| Crystal | Space group | Functional | Result |
|---|---|---|---|
| LaMgCoAl2 | P4/mmm | DFT-r2SCAN | PDOS(E<sub>F</sub>) of lanthanum 5d orbitals per eV per atom of La 0.33; PDOS(E<sub>F</sub>) of lanthanum 4f orbitals per eV per atom of La 0.045; PDOS(E<sub>F</sub>) of cobalt 3d orbitals per eV per atom of Co 0.23; PDOS(E<sub>F</sub>) of aluminum 3p orbitals per eV per atom of Al 0.11 |
| Bi<sub>3</sub>Pt<sub>4</sub>CaBa<sub>2</sub> | No. 115 | r2SCAN+rVV10 | PDOS(E<sub>F</sub>) of barium 5d orbitals per eV per atom of Ba 0.43; PDOS(E<sub>F</sub>) of calcium 3d orbitals per eV per atom of Ca 0.17; PDOS(E<sub>F</sub>) of platinum 5d orbitals per eV per atom of Pt 0.30; PDOS(E<sub>F</sub>) of bismuth 6s orbitals per eV per atom of Bi 0.053; PDOS(E<sub>F</sub>) of bismuth 6p orbitals per eV per atom of Bi 0.43 |
| AgAc<sub>4</sub>O<sub>7</sub> | No. 12 | DFT-r2SCAN | PDOS(E<sub>F</sub>) of silver 4d orbitals per eV per atom of Ag 0.21; PDOS(E<sub>F</sub>) of actinium 6d orbitals per eV per atom of Ac 0.004; PDOS(E<sub>F</sub>) of actinium 5f orbitals per eV per atom of Ac 0.002; PDOS(E<sub>F</sub>) of oxygen 2p orbitals per eV per atom of O 0.051 |
| Sn<sub>3</sub>AgLa<sub>3</sub> | No. 12 | DFT-r2SCAN | PDOS(E<sub>F</sub>) of lanthanum 5d orbitals per eV per atom of La 0.71; PDOS(E<sub>F</sub>) of lanthanum 4f orbitals per eV per atom of La 0.058; PDOS(E<sub>F</sub>) of silver 4d orbitals per eV per atom of Ag 0.042; PDOS(E<sub>F</sub>) of tin 5s orbitals per eV per atom of Sn 0.014; PDOS(E<sub>F</sub>) of tin 5p orbitals per eV per atom of Sn 0.22 |
| GaHfPd<sub>2</sub> | No. 194 | DFT-r2SCAN | PDOS(E<sub>F</sub>) of palladium 4d orbitals per eV per atom of Pd 0.16; PDOS(E<sub>F</sub>) of hafnium 5d orbitals per eV per atom of Hf 0.89; PDOS(E<sub>F</sub>) of gallium 4s orbitals per eV per atom of Ga 0.027; PDOS(E<sub>F</sub>) of gallium 4p orbitals per eV per atom of Ga 0.63 |
| Ba12Pt5As | C2/m | r2SCAN+rVV10 | PDOS(E<sub>F</sub>) of barium 5d orbitals per eV per atom of Ba 0.65; PDOS(E<sub>F</sub>) of platinum 5d orbitals per eV per atom of Pt 0.039; PDOS(E<sub>F</sub>) of arsenic 4s orbitals per eV per atom of As 0.023; PDOS(E<sub>F</sub>) of arsenic 4p orbitals per eV per atom of As 0.65 |
| Al<sub>2</sub>PtIrNi<sub>2</sub>Mn<sub>2</sub> | No. 115 | DFT-r2SCAN | PDOS(E<sub>F</sub>) of manganese 3d orbitals per eV per atom of Mn 0.21; PDOS(E<sub>F</sub>) of nickel 3d orbitals per eV per atom of Ni 0.74; PDOS(E<sub>F</sub>) of iridium 5d orbitals per eV per atom of Ir 0.29; PDOS(E<sub>F</sub>) of platinum 5d orbitals per eV per atom of Pt 0.34; PDOS(E<sub>F</sub>) of aluminum 3p orbitals per eV per atom of Al 0.26 |
| IrRhY<sub>2</sub>B<sub>2</sub>N<sub>2</sub> | No. 115 | DFT-r2SCAN | PDOS(E<sub>F</sub>) of yttrium 4d orbitals per eV per atom of Y 0.18; PDOS(E<sub>F</sub>) of rhodium 4d orbitals per eV per atom of Rh 0.36; PDOS(E<sub>F</sub>) of iridium 5d orbitals per eV per atom of Ir 0.32; PDOS(E<sub>F</sub>) of boron 2p orbitals per eV per atom of B 0.094; PDOS(E<sub>F</sub>) of nitrogen 2p orbitals per eV per atom of N 0.041 |
| UFeGeN | P4/nmm | DFT-r2SCAN | PDOS(E<sub>F</sub>) of uranium 6d orbitals per eV per atom of U 0.23; PDOS(E<sub>F</sub>) of uranium 5f orbitals per eV per atom of U 1.59; PDOS(E<sub>F</sub>) of iron 3d orbitals per eV per atom of Fe 0.93; PDOS(E<sub>F</sub>) of germanium 4s orbitals per eV per atom of Ge 0.017; PDOS(E<sub>F</sub>) of germanium 4p orbitals per eV per atom of Ge 0.27; PDOS(E<sub>F</sub>) of nitrogen 2p orbitals per eV per atom of N 0.037 |
| PdCo<sub>2</sub>Nb<sub>8</sub>Sb<sub>4</sub> | No. 121 | DFT-r2SCAN | PDOS(E<sub>F</sub>) of niobium 4d orbitals per eV per atom of Nb 0.92; PDOS(E<sub>F</sub>) of cobalt 3d orbitals per eV per atom of Co 1.13; PDOS(E<sub>F</sub>) of palladium 4d orbitals per eV per atom of Pd 0.17; PDOS(E<sub>F</sub>) of antimony 5s orbitals per eV per atom of Sb 0.008; PDOS(E<sub>F</sub>) of antimony 5p orbitals per eV per atom of Sb 0.11 |
| K2Be2F7 | C2/m | DFT-r2SCAN | PDOS(E<sub>F</sub>) of fluorine 2p orbitals per eV per atom of F 0.20 |
| Sr2YHfO6 | P21/c | DFT-r2SCAN | PDOS(E<sub>F</sub>) of strontium 4d orbitals per eV per atom of Sr 0.065; PDOS(E<sub>F</sub>) of yttrium 4d orbitals per eV per atom of Y 0.042; PDOS(E<sub>F</sub>) of hafnium 5d orbitals per eV per atom of Hf 0.022; PDOS(E<sub>F</sub>) of oxygen 2p orbitals per eV per atom of O 1.12 |